Calculated properties

According to r2SCAN, a neutral native Mg interstitial in Mg3RuRh2Sn3 [P-62m, No. 189] (27-atom simulation cell, with respect to the elemental phases) has a formation energy of 1.54 eV.